Calculations on Co substituting for Al in wurtzite aluminium nitride with r2SCAN, against HSE06's band edges yield a donor depth below E_c of 4.42 eV, an acceptor CTL w.r.t. VBM of 2.52 eV and a depth of the defect's deepest level from the nearer band edge of 2.52 eV.
With r2SCAN, against HSE06's band edges, we obtain for a C interstitial defect in zinc-blende indium(III) phosphide a donor depth below E_c of 0.36 eV, an acceptor CTL w.r.t. VBM of 0.99 eV and a depth of the defect's deepest level from the nearer band edge of 0.63 eV.
Calculations on Ni substituting for Ga in β-gallia (C2/m, #12) with r2SCAN, against HSE06's band edges yield a donor depth below E_c of 2.58 eV, an acceptor CTL w.r.t. VBM of 2.28 eV and a depth of the defect's deepest level from the nearer band edge of 1.90 eV.
With r2SCAN, against HSE06's band edges, we obtain for Tl substituting for Cd in CdZn3Se4 (P-43m, #215) a donor depth below E_c of 0.50 eV and a depth of the defect's deepest level from the nearer band edge of 0.50 eV.